r²SCAN+rVV10 predicts that the reaction NH2* + imidazole → N2C3H3* + NH3 on amorphous Si₃N₄ surface with 4.3 NH₂ nm⁻² and 4.3 NH nm⁻² (1.16 nm² surface unit cell) (remark: its edge-sharing tetrahedra may be unusually reactive; one patch of a glass that a learned potential made; other bonds change too; the slab has a lower form) has a length of the new Si-N bond in the product of 1.79 Å.